Calculated properties

1. monoclinic ordered Ta$_{0.5}$Nb$_{0.5}$SbO$_5$ (Pm, monoclinic): r2SCAN (remark: doubtful: it includes the strain energy of another functional's geometry) E$_{form}$ -2.15 eV atom⁻¹
2. cubic Co$_3$NiPt$_4$ intermetallic (Im$\bar{3}$m, cubic): PET-OMat-S (machine-learned potential) E$_{form}$ 0.05 eV atom⁻¹
3. monoclinic PtNiGeSi (P2$_1$, monoclinic): PBE (remark: doubtful: it includes the strain energy of another functional's geometry) E$_{form}$ -0.30 eV atom⁻¹
4. trigonal MoSi$_3$C$_4$ (P3m1, trigonal): r2SCAN E$_{form}$ -0.03 eV atom⁻¹